Simulation summary

Compound & Case & Functional & Remark & Adsorption-induced vacuum level shift [eV] & Modulus of the adsorbate's Hirshfeld-projected spin magnetic moment [μB] \\
\hline
atomic Cl on the H-terminated Si(111) surface, with every outermost Si atom capped by one H & 0.87 adsorbates per nm² & r2SCAN+rVV10 & a bond of the surface opens & 0.27 & 0.05 \\